First-principles data

[HSE06 hybrid DFT] β-Si3N4 (space group P63/m), Cr on Si's site, charge -1, spin 3/2, about Cs symmetry, nucleus: Cr with 4 N at 1.89 to 1.91 Å, part of the defect and with the most spin: net unpaired spin inside the atomic Voronoi polyhedron = 2.719 electrons, l = 0 projected spin population in the atom's PAW sphere = 0.022 electrons, atomic p spin population ρ_p (PAW sphere) = 0.038 electrons, d contribution to the site's PAW-sphere spin magnetisation = 2.645 electrons
[PBEsol on HSE06 geometries] diamond cubic Si, Fe interstitial defect adjacent to Ge on a lattice site, charge +1, spin 3/2, about Cs symmetry, nucleus: Si with 3 Si at 2.35 Å and 1 Ge at 2.39 Å, 4.62 Å from the atom with the most spin: net unpaired spin inside the atomic Voronoi polyhedron = 0.010 electrons
[HSE06 hybrid DFT] 4H-SiC, Si monovacancy adjacent to a C monovacancy, 4H polytype, charge -1, spin 1/2, on the quasi-cubic site of C and the quasi-cubic site of Si, about Cs symmetry, nucleus: Si with 4 C at 1.78 to 1.91 Å, 3.69 Å from the atom with the most spin, mean of 2 alike: net unpaired spin inside the atomic Voronoi polyhedron = -0.001 electrons, atomic p spin population ρ_p (PAW sphere) = -0.001 electrons, d contribution to the site's PAW-sphere spin magnetisation = 0.001 electrons
[DD-PBE0 on HSE06 geometries] baddeleyite-type HfO2, B on the Hf site, charge +1, spin 1, about C1 symmetry, nucleus: Hf with 7 O at 2.03 to 2.25 Å, 6.3 Å from the atom with the most spin (remark: a lower, rearranged state exists): net unpaired spin inside the atomic Voronoi polyhedron = 0.009 electrons
[r2SCAN on HSE06 geometries] alpha-quartz SiO2, Ga on the Si site adjacent to C on the O site, charge 0, spin 1/2, about C1 symmetry, nucleus: Si with 4 O at 1.61 to 1.64 Å, 2.91 Å from the atom with the most spin: net unpaired spin inside the atomic Voronoi polyhedron = 0.011 electrons